LDA predicts that In5YN6 [P2/m, #10] has a calculated energy gap of 0.00 eV.
PBE predicts that cubic TiSrO3 has a lowest optical-branch frequency at the BZ center (negative for an imaginary mode) of -131.0 cm⁻¹, an orientationally averaged electronic relative permittivity ε_r,∞ of 6.336, a long-wavelength refractive index n_∞ averaged over polarisation directions of 2.517 and a Δn (n_e − n_o) of 0.000. Experiment gives it an electronic permittivity of 6.1 (refractive index squared) and a refractive index of 2.49 (average index, visible). Experiment gives TiSrO3 (phase not stated) a size of the birefringence of 0.0024 (single crystal, fully 18O-substituted, approximate low-temperature maximum, under 1.40 kV/cm along [110], rotating analyzer).